DFT results

* bare Mo(110), surface Mo atom (bonded to 10 Mo, and to Cl of the adsorbate; level with the adsorbate-free surface's top heavy atom; one of 5 alike) beside the adsorbed product of the step SiCl4 → SiCl3* + Cl*, coverage 0.89 per nm²: RPBE ΔSCF on r2SCAN+rVV10 geometries (remark: its lab check passed, but had no case like this; the product may have lower forms) Mo 3d5/2 BE (vs. E$_F$, one-point calibration to experiment) 227.74 eV, XPS chemical shift of Mo 3d5/2 from the substrate component -0.16 eV